Calculated properties

Formula & Symmetry & System & Functional & Remark & Density of states N(E) averaged over approximately E$_{F}$ ± 0.4 eV [states/eV per atom] \\
\hline
MnFe3 & P-6m2 & - & DFT (LDA) & - & 1.163 \\
B20 AlPt & P2$_{1}$3, no. 198 & $\mathrm{Ga_{Al}}$, 6.25% Ga & DFT-PBE & doubtful & 0.181 \\
Se$_{2}$Te$_{2}$TiZr & - & $\mathrm{I_{Se}}$ (next to 2 Ti and 1 Zr) in a sheet, 8.33% I & DFT-PBE & doubtful & 0.377 \\
Al$_{3}$CoNi$_{2}$ & P$\bar{3}$m1, no. 164 & - & DFT-PBEsol & - & 0.593 \\
C15 LaRu$_{2}$ & Fd$\bar{3}$m, no. 227 & - & PW91 & - & 1.445 \\
1T-tantalum diselenide & - & $\mathrm{In_{Ta}}$, under -3% of biaxial strain in the (0001) plane, 1 in 9 & optB88-vdW & - & 0.503 \\
Mg$_{2}$Sc & P6$_{3}$/mmc, no. 194 & $\mathrm{Li_{Mg}}$, 1 in 16 & DFT (r2SCAN) & - & 0.980 \\
Zr2TaC2N & I4/mmm & Ti substituting for Zr, 1 in 10 & TPSS & - & 0.292 \\